Simulation summary

compound & space group & case & method & remark & result \\
\hline
barium strontium telluride (BaSrTe2) & R-3m, rhombohedral & uniaxial [11-20] strain of +3%, laterally clamped & MACE-MPA-0 (machine-learned potential) & without LO-TO splitting & highest optical phonon frequency at Γ 121 1/cm \\
ZrCu2Ni2Ga & Imm2 & - & HSE06 & - & DOS near E_F (about ±0.2 eV) 0.545 states/eV per atom \\
lanthanum aluminum tantalum oxide (LaAlTa2O8) & P2/m, monoclinic & - & r2SCAN & - & harmonic mean of the directional hole effective masses 2.252 mₑ \\
KB3S5 & P1, triclinic & uniaxial [010] strain of +2.4%, laterally clamped & r2SCAN & - & elastic strain energy 5.061 meV/atom; uniaxial stress σ (positive in tension) 3.161 GPa \\
tin sulfide (Sn4S5) & I4/m, tetragonal & - & PBEsol & - & frequency of the lowest Γ-point optical mode (negative values denote imaginary frequencies) 67.09 1/cm \\
sodium lithium cadmium oxide (NaLiCdO2) & C2/m, monoclinic & +2.25% (001) biaxial strain, out-of-plane dimension fixed & MACE-MPA-0 (machine-learned potential) & without LO-TO splitting & highest optical phonon frequency at Γ 505 1/cm \\
tantalum niobium molybdenum carbide (Ta4NbMoC3) & P3m1, trigonal & - & MACE-MPA-0 (machine-learned potential) & - & frequency of the lowest Γ-point optical mode (negative values denote imaginary frequencies) 47.20 1/cm \\
CsLiGeF6 & P312, trigonal & +1.5% (0001) biaxial strain & HISS & without LO-TO splitting & highest optical phonon frequency at Γ 636 1/cm \\
Ta2Cu2In & I4/mmm & - & PET-OMAD-S (machine-learned potential) & - & frequency of the lowest Γ-point optical mode (negative values denote imaginary frequencies) 70.52 1/cm \\
NbRh2Pd intermetallic & P4/mmm, tetragonal & - & PBEsol & - & elastic constant C13 202.3 GPa; elastic constant C33 391.7 GPa; elastic constant C44 165.7 GPa; polarization-averaged intraband plasma energy 4.794 eV; ab-plane unscreened plasma frequency 4.899 eV; Drude plasma frequency for light polarized along c 4.577 eV \\
PtGeTe & P213, cubic & - & optB88-vdW & - & V/N 22.0 A^3/atom \\
Ga2B4As3Bi3 & P3m1 & - & ωB97X & - & calculated E_g 4.51 eV \\
K2SCl4 & I4/mmm, tetragonal & - & HSE06 & - & formation energy -1.20 eV atom⁻¹ \\
sodium thallium cadmium telluride (NaTlCdTe2) & C2/m, monoclinic & - & PBEsol & - & V/N 32.2 A^3/atom \\
BaRhIrSn2 intermetallic & I-4m2, tetragonal & - & PET-OMat-S (machine-learned potential) & - & formation energy -0.49 eV atom⁻¹ \\
sodium tin iridium hydride (NaSnIrH6) & P3m1, trigonal & - & r2SCAN+rVV10 & - & electron effective mass 0.66 mₑ \\
hafnium molybdenum nitride (Hf2MoN3) & Immm, orthorhombic & - & rev-vdW-DF2 & doubtful: it includes the strain energy of another functional's geometry & formation energy -1.46 eV atom⁻¹ \\
indium nickel fluoride (InNiF6) & R-3, rhombohedral & uniaxial [0001] strain of +3%, laterally clamped & r2SCAN & - & calculated E_g 0.86 eV \\
cadmium tin selenide (Cd4SnSe5) & I4/mmm, tetragonal & - & LDA & - & DOS near E_F (about ±0.2 eV) 0.199 states/eV per atom \\
molybdenum indium carbide (Mo2InC) & R3m, rhombohedral & - & BEEF-vdW & - & formation energy 0.00 eV atom⁻¹ \\
Zn4Cd2Te5Se & Cm, monoclinic & - & HISS & - & calculated E_g 1.98 eV \\
BaHBrCl & Pm, monoclinic & +1% (001) biaxial strain & MACE-MPA-0 (machine-learned potential) & - & elastic strain energy 0.655 meV/atom; average in-plane normal stress (+ tensile, − compressive) 0.368 GPa \\
B2PSb & R3m, rhombohedral & +1% axial strain in the [11-20] direction & PBEsol & - & elastic strain energy 1.166 meV/atom; uniaxial stress σ (positive in tension) 2.534 GPa \\
Ga5BSb6 & Pmm2, orthorhombic & - & r2SCAN & - & formation energy -0.08 eV atom⁻¹ \\
hafnium niobium titanium nitride (HfNb2TiN2) & Pm, monoclinic & - & PBEsol & - & K_0 231 GPa \\
HfWCS & P-6m2, hexagonal & - & HSE06 & - & calculated E_g 0.00 eV \\
tantalum disulphide & R-3m, rhombohedral & [11-20], [1-100] shear strain component = +2.25% & rev-vdW-DF2 & - & frequency of the lowest Γ-point optical mode (negative values denote imaginary frequencies) 219.3 1/cm \\
Be2Ge2PBi2As & P1, triclinic & - & PET-OMat-S (machine-learned potential) & - & isotropic shear modulus μ (Hill approximation) 35.95 GPa; Hill-averaged Young's modulus 88.72 GPa; maximum zone-centre vibrational frequency of the computational cell 565.6 1/cm; energy relative to the composition-weighted average of Be2Ge2PAs3 and Be2Ge2PBi3 in their C2 forms 11.71 meV/atom; ν_VRH 0.234; polycrystalline longitudinal sound velocity 4.128 km s⁻¹ \\
gallium sesquioxide & R3m, rhombohedral & - & PBEsol & - & E − E(C2/m) 72.24 meV/atom \\
BaLaCuSe3 & Cmcm & on the lattice of BaYCuSe3 & PBEsol & - & frequency of the lowest Γ-point optical mode (negative values denote imaginary frequencies) 40.98 1/cm \\
Fr5CuO2Te & P4/mmm, tetragonal & -2% (110) biaxial strain & HISS & - & calculated E_g 1.97 eV \\
TiPd2Cd intermetallic & P4/mmm, tetragonal & in the TiPd2In lattice & HSE06 & - & DOS near E_F (about ±0.2 eV) 0.593 states/eV per atom; mean carrier speed at the Fermi energy 4.432 10⁵ m/s \\